Task: estimate the r2SCAN+rVV10 result for IrGe (001) grown on GaP (100) (remark: this method failed a lab check: work of separation).
Answer: W_sep 2.48 J m-2